## Cu2NaK3P2 [Pm], Rb-for-K substitution (site 2 of 3), 1 of 12 replaced
PET-MAD-S 1.6 (machine-learned potential) results
substitution energy: 0.3 eV

## Ca3SiO [Imma], Bi-for-Si substitution, 1 of 8 replaced
HSE results
remark: doubtful
substitution energy: -0.6 eV

## HgCu2GeSe2Te2 [C2], Cd-for-Hg substitution, 1 of 4 replaced
HSE results
substitution energy: -0.7 eV

## ZnSn2Mg3O6 [Pm], Sb-for-Sn substitution (site 1 of 2), 1 of 4 replaced
rVV10 results
substitution energy: 1.3 eV